First-principles data

With r2SCAN+D3(BJ), we obtain for a slab cut parallel to the (11-20) plane of HgCdSe2 (about 9 Å thick, with Te for the outermost Se) an electron affinity of 4.2 eV.
Calculations on a Cl dopant on a C site (Cl_C) (next to 6 Zr) in Zr3TiC4 [Pm-3m, No. 221] (1 in 16) with DFT-LDA yield a density of states within about 0.4 eV of the Fermi level of 0.233 states/eV per atom.
With LAK, we obtain for the MgCdS2 (11-20) surface [P3m1, No. 156] (8.2 Å film) an ionization energy of 6.7 eV.
With PET-OMat-S+D3(BJ) (machine-learned potential), we obtain for Ba3SrS6 [Imm2, No. 44] an energy of formation of -1.8 eV/atom.
Calculations on a slab cut parallel to the (11-20) plane of NiAs (about 7 Å thick, with Cr for the outermost Ni) with GGA-PBEsol yield a mean distance to the nearest neighbour of 2.394 Å, a height between the outermost atoms of 5.407 Å and a distance from a replaced site to the nearest atom of the rest of the film of 2.376 Å.
Calculations on the TiW2 (1 0 0) surface [Fmmm, No. 69] (4.7 Å film) with GGA-PBE yield a theoretical band gap of 0.0 eV.
With GGA-PBEsol, we obtain for SbVSe4 [Imma, No. 74] an energy of formation of -0.4 eV/atom.
With MS2, we obtain for the (100) surface of Ga3P2As [I-4m2] (7.8 Å film) (remark: doubtful: it includes the strain energy of another functional's geometry) a surface energy of 0.8 J/m2.
With GGA-PBE, we obtain for the Hf3CN2 (1 1 0) surface [I4/mmm, No. 139] (9.2 Å film) a surface energy of 1.5 J/m2.
With r²SCAN, we obtain for the (0001) facet of low quartz (SiO2) (10.9 Å film) an electron affinity of 4.3 eV. In experiments on SiO2 (phase not stated), the electron affinity is 0.9 eV.
Calculations on a two-dimensional crystal of CdCl2-type NiI2 (1 layer) with DFT-LDA (remark: not the ground state) yield a largest spin moment on one atom of 1.167 μB.
With GGA-PBE, we obtain for the (10-10) surface of hcp Ni [P63/mmc] (4.3 Å film) a surface energy of 2.0 J/m2. Experiment gives Ni (Fm-3m) a mean surface energy of 2.28 J/m².